Simulation summary

1. alpha-quartz SiO2, (C_Si + C_Si) complex, charge +1, spin 1/2, about C1 symmetry, nucleus: O with 2 Si at 1.60 to 1.61 Å, 2.6 Å from the atom with the most spin: HSE06 isotropic ¹⁷O hyperfine coupling a -8.60 MHz, axial ¹⁷O hyperfine coupling b (A∥ = a + 2b) -3.09 MHz, quadrupole coupling eQVzz/h of ¹⁷O -5.35 MHz, field-gradient asymmetry η 0.31, net spin on the atom (in its Voronoi cell) 0.015 electrons, net s spin on the atom (in its PAW sphere) 0.001 electrons
2. aqueous Ge(OH)3-OGeH3 + F⁻ reaction (Ge–O cleavage, GeO2 cluster model), with 3 extra explicit water molecules and 1 M etchant, via an associative route: LC-ωPBE-D3(BJ)/SMD//B3LYP-D4 (remark: this method missed its lab check) Gibbs energy of the reactant complex relative to the separated reactants (25 °C) 26.3 kJ/mol, Gibbs energy of the first transition state relative to the separated reactants (Ge-F forms, 25 °C) 39.7 kJ/mol, Gibbs energy of the first intermediate relative to the separated reactants (adduct, 25 °C) 24.2 kJ/mol, Gibbs energy of the second transition state relative to the separated reactants (2 H transfers, 25 °C) 78.9 kJ/mol, Gibbs energy of the second intermediate relative to the separated reactants (adduct, 25 °C) 78.7 kJ/mol, Gibbs energy of the third transition state relative to the separated reactants (Ge-O breaks, 25 °C) 80.0 kJ/mol
3. hydroxylated (0001) surface of α-Al2O3 with a bridging OH density of 15.3 nm⁻², C atom (in C5HF6O2, which has no bond to the surface; bonded to O and 2 C; one of 2 alike) of reacted hexafluoroacetylacetone (enol) (split into C5HF6O2 (with no bond to the surface) and H (on O)), θ = 0.73 nm⁻²: r2SCAN on r2SCAN+rVV10 geometries (remark: other products may be lower) Bader charge of C (ground state) 0.91 e, range of the initial-state C 1s shifts over the like atoms (highest less lowest) 0.09 eV
4. ZnGaInO4 in P2/m, No. 10, Se_O center, Ga and Zn ordered in rows, charge +1, spin 1/2, on the O site with 2 Ga and 2 Zn at a mean 2.03 Å, about Cs symmetry, nucleus: Ga with 3 O at 1.81 to 1.88 Å and 1 Se at 2.33 Å, 2.33 Å from the atom with the most spin, mean of 2 alike: r2SCAN on HSE06 geometries (remark: this charge is never the stable one; the sign means little, as η is near 1) quadrupole coupling eQVzz/h of ⁶⁹Ga 27.8 MHz